DFT results

crystal; symmetry; method; remark; result
RbAu3S2; P-3m1; PBEsol+D3(BJ); doubtful: it relaxed to a cell whose proportions differ from the given one's by over 8%; electron effective mass 0.34 m0
CdHg₅S₄Te₂; P3m1; SevenNet-0 (machine-learned potential); -; lowest Γ-point phonon frequency excluding acoustic modes (imaginary reported as negative) 13.09 cm^-1